DFT results

crystal; space group; system; theory; remark; energy of substitution [eV]
ordered Cd0.5Zn0.5Te; R3m, #160; Ga_{Cd} defect, 1 out of 7; MACE-MPA-0 (machine-learned potential); -; 0.5
ordered GaAs0.75P0.25; P-43m, #215; Te_{P} defect, 1 out of 4; BLYP; doubtful: it includes the strain energy of another functional's geometry; 1.0
normal spinel MgGa2O4; -; In_{Mg} defect, 1 out of 4; DFT-LDA; -; 4.5
β-PbO; Pbcm, #57; Ag_{Pb} defect, 1 out of 16; DFT-LDA; doubtful: it includes the strain energy of another functional's geometry; 3.1
CuAu-ordered InGaP2; P-4m2; Mg substituting for In, 1 in 8; WC; doubtful: it includes the strain energy of another functional's geometry; 0.1
MnCoB4; Pmm2, #25; Al_{Co} defect, 1 out of 4; r2SCAN meta-GGA; doubtful: it includes the strain energy of another functional's geometry; 1.6
ordered Sn0.25Si0.25Ge0.5; R3m, #160; Sb_{Sn} defect, 1 out of 7; PET-MAD-S 1.6 (machine-learned potential); -; 0.3
AgIn3; P63/mmc, #194; Ni_{Ag} defect, 1 out of 6; r2SCAN meta-GGA; -; 0.3
Hf3Zr2S3Se7; P3m1, #156; Br_{S} defect (site 3 of 3), 1 out of 9; r²SCAN+rVV10; doubtful: it includes the strain energy of another functional's geometry; 0.5
CsCl-type LaZn; Pm-3m; In substituting for Zn, 1 in 16; DFT (PBEsol); -; -0.4
ordered Cd0.5Zn0.5Se; R3m, #160; Ga_{Cd} defect, 1 out of 7; DFT-LDA; doubtful: it includes the strain energy of another functional's geometry; 0.7
A15 Mo3Si; Pm-3n, #223; As_{Si} defect, 1 out of 8; LAK; doubtful: it includes the strain energy of another functional's geometry; 1.1
A15 Nb3Ge; -; Ga_{Ge} defect, 1 out of 8; DFT (PBEsol); -; 0.5
ordered WS1.5Se0.5; P3m1, #156; As_{Se} defect, 1 out of 4; r2SCAN meta-GGA; doubtful: it includes the strain energy of another functional's geometry; 1.7
AgAl3; C2/m, #12; Pb_{Al} defect (next to 4 Ag and 8 Al), 1 out of 27; DFT (PBE); -; 1.1
RhTe2; Pa-3; P substituting for Te, 1 in 16; PET-OMAD-S (machine-learned potential); -; -0.1
LaCu2; P6/mmm, #191; Y_{La} defect, 1 out of 12; DFT (PBE); doubtful: it includes the strain energy of another functional's geometry; -0.2
CoTe2; Pnnm, #58; Zn_{Co} defect, 1 out of 8; MACE-MPA-0 (machine-learned potential); -; 0.8
MgZn2S3; R3m, #160; Al_{Zn} defect (site 3 of 4), 1 out of 16; r2SCAN meta-GGA; -; 1.3
SrAg2Si2; I4/mmm, #139; Sn_{Si} defect, 1 out of 10; DFT (PBE); -; 0.1
MgIn2TiN4; P-6m2, #187; Ge_{In} defect, 1 out of 8; DFT (PBEsol); -; -0.6
LuAu3Al7; R-3c, #167; Cd_{Au} defect, 1 out of 12; r²SCAN+D3(BJ)-ATM; doubtful: it includes the strain energy of another functional's geometry; 2.1
tetragonal SrHfO3; -; Ba_{Sr} defect, 1 out of 8; DFT (PBEsol); doubtful: it includes the strain energy of another functional's geometry; 0.2
HfZrNbN3; C2, #5; Ta_{Zr} defect, 1 out of 5; DFT (PBE); -; 1.6
IrRhAl4; I4/mmm, #139; Zn_{Rh} defect, 1 out of 4; DFT (PBE); -; 2.6
Pt3CuAl8; Cmmm, #65; Ga_{Al} defect (next to 4 Pt), 1 out of 16; DFT (PBE); doubtful: it includes the strain energy of another functional's geometry; 0.5
A15 Ti3Ir; Pm-3n, #223; Pt_{Ir} defect, 1 out of 8; DFT (PBE); -; -0.3
InBNSb; P3m1, #156; Be_{B} defect, 1 out of 9; DFT (PBEsol); doubtful; -0.7
CoNiSi4; R-3m, #166; Cu_{Ni} defect, 1 out of 4; DFT (PBE); doubtful: it includes the strain energy of another functional's geometry; 1.8
SnSi5Ge5C; Pm, #6; Al_{Si} defect (site 1 of 5), 1 out of 10; PET-OMAD-S (machine-learned potential); -; -0.9
ordered Sn0.25Ge0.75; P3m1, #156; Ga_{Ge} defect (site 3 of 9), 1 out of 27; DFT (PBEsol); -; -0.1
Ge2SSe; Pmn21; Al substituting for Ge (next to 3 S), 1 in 16; r2SCAN meta-GGA; doubtful: it includes the strain energy of another functional's geometry; -0.1